Compound, Case, Functional, Remark, Result
hawleyite (cadmium sulfide), "point defect Re_Cd, chemical potentials referenced to the elemental phases", rev-vdW-DF2 with HSE06 band edges, not checked against measurements, formation energy ΔEf with the Fermi level at the center of the bandgap 3.20 eV; thermodynamically stable charge state at EF = E_VBM + Eg/2 1 e
adsorbate-free Ru(0001), "one impact of a neutral 25 eV O atom, normal incidence, aimed 0.1 Å from the topmost Ru atom, impact parameters 0.10 Å to top-layer Ru and 1.48 Å to Ru lying 2.0 Å below the top, slab temperature 0 K, depth measured from the topmost host atom (negative above it)", r2SCAN molecular dynamics, "the pseudopotentials make the closest collision's repulsion too high; one trajectory, not a mean", depth of the projectile at t = 22.3 fs -2.25 Å
the reaction Ru(acac)3* → Ru(CH3C(O)CC(CH3)O)(acac)2* + H* on Al-terminated RuAl(100) precovered with 11.2 H per nm², "1.61 nm² cell, acac: acetylacetonate", harmonic transition-state theory on RPBE//rev-vdW-DF2, "the barrier may be far too high, as the path may not begin at the reactant's lowest pose; any barrier to entering the layer is left out; may be too fast, as any rise to the separated fragments isn't counted", "base-10 logarithm of the reaction probability per incident gas molecule at 300 °C, if not blocked by the layer -22.9"
"bare tetragonal SrTiO3(001), TiO2-ended", "ordered monolayer of the phosphonic acid C8H19O3P (R-PO(OH)2 → RPO3H* + H*, R = octyl, H* on a surface anion), coverage 2.2 molecules nm⁻², 2 per surface cell", rev-vdW-DF2, not checked against measurements, "energy change per molecule on reaction of the gas with the uncoated surface (negative if energy is released) -3.54 eV; areal reaction energy ΔE/A (uncoated surface and gas as reference, ΔE < 0 favorable) -7.8 eV/nm²"